Calculated properties

1. hafnium diboride (P6/mmm, no. 191), tin impurity atoms dissolved, chemical potentials bounded by the elemental phases or spontaneous vacancy formation, competing compounds not considered: RPBE on r²SCAN geometries (remark: not checked against measurements; may not be converged with the cell's size; this route is in doubt) activation energy for interstitial diffusion at equilibrium under Hf-rich conditions, referenced to the most stable site 9.94 eV, activation energy for interstitial diffusion at equilibrium under B-rich conditions, referenced to the most stable site 12.49 eV
2. Ta2C (P-3m1), dissolved Mg, rich limits set by the pure elements or spontaneous vacancies, ignoring other compounds: RPBE on r²SCAN geometries (remark: not checked against measurements) activation energy for interstitial diffusion at equilibrium under Ta-rich conditions, referenced to the most stable site 7.81 eV, activation energy for interstitial diffusion at equilibrium under C-rich conditions, referenced to the most stable site 8.80 eV
3. ZrC (Fm-3m), dissolved Li, rich limits set by the pure elements or spontaneous vacancies, ignoring other compounds: RPBE on r²SCAN geometries (remark: not checked against measurements) activation energy for interstitial diffusion at equilibrium under Zr-rich conditions, referenced to the most stable site 1.36 eV, activation energy for interstitial diffusion at equilibrium under C-rich conditions, referenced to the most stable site 1.36 eV
4. Ti (P63/mmc), dissolved Fe: PBEsol on r²SCAN geometries (remark: the same calculation in r2SCAN missed its lab check) equilibrium activation enthalpy of interstitial diffusion, with its most stable site as the zero of energy 0.61 eV
5. tantalum (P42/mnm, no. 136), rhodium impurity atoms dissolved: r²SCAN (remark: this method missed its lab check) equilibrium activation enthalpy of interstitial diffusion, with its most stable site as the zero of energy 4.45 eV
6. titanium disilicide (Fddd, no. 70), cadmium impurity atoms dissolved, chemical potentials bounded by the elemental phases or spontaneous vacancy formation, competing compounds not considered: RPBE on r²SCAN geometries (remark: not checked against measurements) activation energy for interstitial diffusion at equilibrium under Ti-rich conditions, referenced to the most stable site 3.76 eV, activation energy for interstitial diffusion at equilibrium under Si-rich conditions, referenced to the most stable site 2.99 eV
7. tantalum nitride (P-62m, no. 189), zinc impurity atoms dissolved, chemical potentials bounded by the elemental phases or spontaneous vacancy formation, competing compounds not considered: PBEsol on r²SCAN geometries (remark: not checked against measurements; may not be converged with the cell's size; this route is in doubt) activation energy for interstitial diffusion at equilibrium under Ta-rich conditions, referenced to the most stable site 7.17 eV, activation energy for interstitial diffusion at equilibrium under N-rich conditions, referenced to the most stable site 9.85 eV
8. iridium oxide (P42/mnm, no. 136), beryllium impurity atoms dissolved, chemical potentials bounded by the elemental phases or spontaneous vacancy formation, competing compounds not considered: PBEsol on r²SCAN geometries (remark: not checked against measurements) activation energy for interstitial diffusion at equilibrium under Ir-rich conditions, referenced to the most stable site 1.88 eV, activation energy for interstitial diffusion at equilibrium under O-rich conditions, referenced to the most stable site 4.53 eV
9. zirconium diboride (P6/mmm, no. 191), indium impurity atoms dissolved, chemical potentials bounded by the elemental phases or spontaneous vacancy formation, competing compounds not considered: r²SCAN (remark: not checked against measurements; may not be converged with the cell's size; this route is in doubt) activation energy for interstitial diffusion at equilibrium under Zr-rich conditions, referenced to the most stable site 10.42 eV, activation energy for interstitial diffusion at equilibrium under B-rich conditions, referenced to the most stable site 12.96 eV
10. titanium diboride (P6/mmm, no. 191), rhodium impurity atoms dissolved, chemical potentials bounded by the elemental phases or spontaneous vacancy formation, competing compounds not considered: PBEsol on r²SCAN geometries (remark: not checked against measurements; may not be converged with the cell's size; this route is in doubt) activation energy for interstitial diffusion at equilibrium under Ti-rich conditions, referenced to the most stable site 6.14 eV, activation energy for interstitial diffusion at equilibrium under B-rich conditions, referenced to the most stable site 9.29 eV
11. divanadium nitride (P-31m, no. 162), beryllium impurity atoms dissolved, chemical potentials bounded by the elemental phases or spontaneous vacancy formation, competing compounds not considered: PBEsol on r²SCAN geometries (remark: not checked against measurements) activation energy for interstitial diffusion at equilibrium under V-rich conditions, referenced to the most stable site 2.72 eV, activation energy for interstitial diffusion at equilibrium under N-rich conditions, referenced to the most stable site 4.19 eV
12. dinickel silicide (Pnma, no. 62), zinc impurity atoms dissolved, chemical potentials bounded by the elemental phases or spontaneous vacancy formation, competing compounds not considered: PBEsol on r²SCAN geometries (remark: not checked against measurements) activation energy for interstitial diffusion at equilibrium under Ni-rich conditions, referenced to the most stable site 5.57 eV, activation energy for interstitial diffusion at equilibrium under Si-rich conditions, referenced to the most stable site 4.39 eV
13. Nb4N3 (I4/mmm, no. 139), lithium impurity atoms dissolved, chemical potentials bounded by the elemental phases or spontaneous vacancy formation, competing compounds not considered: r²SCAN (remark: not checked against measurements) activation energy for interstitial diffusion at equilibrium under Nb-rich conditions, referenced to the most stable site 5.04 eV, activation energy for interstitial diffusion at equilibrium under N-rich conditions, referenced to the most stable site 6.67 eV
14. pentatitanium trisilicide (P63/mcm, no. 193), germanium impurity atoms dissolved, chemical potentials bounded by the elemental phases or spontaneous vacancy formation, competing compounds not considered: PBEsol on r²SCAN geometries (remark: not checked against measurements) activation energy for interstitial diffusion at equilibrium under Ti-rich conditions, referenced to the most stable site 4.17 eV, activation energy for interstitial diffusion at equilibrium under Si-rich conditions, referenced to the most stable site 2.47 eV
15. palladium silicide (P-62m, no. 189), tantalum impurity atoms dissolved, chemical potentials bounded by the elemental phases or spontaneous vacancy formation, competing compounds not considered: optB86b-vdW on r²SCAN geometries (remark: not checked against measurements) activation energy for interstitial diffusion at equilibrium under Pd-rich conditions, referenced to the most stable site 4.12 eV, activation energy for interstitial diffusion at equilibrium under Si-rich conditions, referenced to the most stable site 3.65 eV
16. Ta4N5 (I4/m, no. 87), cadmium impurity atoms dissolved, chemical potentials bounded by the elemental phases or spontaneous vacancy formation, competing compounds not considered: optB86b-vdW on r²SCAN geometries (remark: not checked against measurements; this route is in doubt) activation energy for interstitial diffusion at equilibrium under Ta-rich conditions, referenced to the most stable site 5.11 eV, activation energy for interstitial diffusion at equilibrium under N-rich conditions, referenced to the most stable site 5.99 eV
17. ruthenium monosilicide (Pm-3m, no. 221), iridium impurity atoms dissolved, chemical potentials bounded by the elemental phases or spontaneous vacancy formation, competing compounds not considered: optB86b-vdW on r²SCAN geometries (remark: not checked against measurements) activation energy for interstitial diffusion at equilibrium under Ru-rich conditions, referenced to the most stable site 7.76 eV, activation energy for interstitial diffusion at equilibrium under Si-rich conditions, referenced to the most stable site 8.36 eV
18. TaSi2 (P6222), dissolved Rh, rich limits set by the pure elements or spontaneous vacancies, ignoring other compounds: RPBE on r²SCAN geometries (remark: not checked against measurements) activation energy for interstitial diffusion at equilibrium under Ta-rich conditions, referenced to the most stable site 4.04 eV, activation energy for interstitial diffusion at equilibrium under Si-rich conditions, referenced to the most stable site 4.34 eV
19. molybdenum mononitride (Pnma, no. 62), indium impurity atoms dissolved, chemical potentials bounded by the elemental phases or spontaneous vacancy formation, competing compounds not considered: PBEsol on r²SCAN geometries (remark: not checked against measurements; the perfect host can distort, which makes this less sure; this route is in doubt) activation energy for interstitial diffusion at equilibrium under Mo-rich conditions, referenced to the most stable site 10.66 eV, activation energy for interstitial diffusion at equilibrium under N-rich conditions, referenced to the most stable site 11.73 eV
20. ZrN (Fm-3m), dissolved Be, rich limits set by the pure elements or spontaneous vacancies, ignoring other compounds: RPBE on r²SCAN geometries (remark: not checked against measurements) activation energy for interstitial diffusion at equilibrium under Zr-rich conditions, referenced to the most stable site 4.21 eV, activation energy for interstitial diffusion at equilibrium under N-rich conditions, referenced to the most stable site 5.34 eV
21. dimolybdenum carbide (Pbcn, no. 60), zinc impurity atoms dissolved, chemical potentials bounded by the elemental phases or spontaneous vacancy formation, competing compounds not considered: RPBE on r²SCAN geometries (remark: not checked against measurements) activation energy for interstitial diffusion at equilibrium under Mo-rich conditions, referenced to the most stable site 4.23 eV, activation energy for interstitial diffusion at equilibrium under C-rich conditions, referenced to the most stable site 4.51 eV
22. titanium carbide (Fm-3m, no. 225), lithium impurity atoms dissolved, chemical potentials bounded by the elemental phases or spontaneous vacancy formation, competing compounds not considered: RPBE on r²SCAN geometries (remark: not checked against measurements) activation energy for interstitial diffusion at equilibrium under Ti-rich conditions, referenced to the most stable site 1.44 eV, activation energy for interstitial diffusion at equilibrium under C-rich conditions, referenced to the most stable site 1.65 eV
23. niobium disilicide (P6222, no. 180), gallium impurity atoms dissolved, chemical potentials bounded by the elemental phases or spontaneous vacancy formation, competing compounds not considered: RPBE on r²SCAN geometries (remark: not checked against measurements) activation energy for interstitial diffusion at equilibrium under Nb-rich conditions, referenced to the most stable site 4.49 eV, activation energy for interstitial diffusion at equilibrium under Si-rich conditions, referenced to the most stable site 3.70 eV
24. hafnium nitride (Fm-3m, no. 225), cadmium impurity atoms dissolved, chemical potentials bounded by the elemental phases or spontaneous vacancy formation, competing compounds not considered: optB86b-vdW on r²SCAN geometries (remark: not checked against measurements) activation energy for interstitial diffusion at equilibrium under Hf-rich conditions, referenced to the most stable site 10.51 eV, activation energy for interstitial diffusion at equilibrium under N-rich conditions, referenced to the most stable site 12.17 eV